Calculated properties

Formula  Symmetry  Case  Theory  Remark  Result
rutile SnO2  P42/mnm  neutral O interstitial, 24-atom cell, Sn-rich  r²SCAN+D3(BJ)  doubtful: it includes the strain energy of another functional's geometry  formation enthalpy 5.3 eV
ruthenium cobalt nickel silicide RuCo2NiSi8  Cm, No. 8  -  PBE  -  computed band gap 0.0 eV
Ga4SSe2Te  P3m1, No. 156  point defect Pb_{Ga} (site 2 of 4), sublattice concentration 1/16  r²SCAN+D3(BJ)  doubtful: the moment doesn't fit the electron count, so bands are partly filled on this k-mesh  total magnetic moment per cell 0.556 μB; maximum site-projected spin moment 0.088 μB
BaSi  Cmcm  -  PBE  -  DOS at the Fermi level 0.349 states/eV per atom
LaYO3  P3m1  neutral La vacancy, under +2% of biaxial strain in the (0001) plane, 30-atom cell  PBEsol  -  mean radial shift ⟨Δr⟩ of the defect's first neighbours (negative if inward) 0.314 Å; maximum displacement of a host atom from its unrelaxed position 0.609 Å
GeN8Si3Sn2  Pm, No. 6  point defect V_{Si}⁰ (site 2 of 3), 28-atom supercell, referenced to the pure elements  PET-OMat-S (machine-learned potential)  -  formation enthalpy 9.1 eV
Pt3PdGe2Si2  Pm  neutral Ge-on-Pd antisite, 32-atom cell, from the pure elements  SevenNet-l3i5 (machine-learned potential)  -  formation enthalpy 1.7 eV
YScN2  P4/mmm  -  PBE  without LO-TO splitting  highest optical phonon frequency at Γ 512 cm-1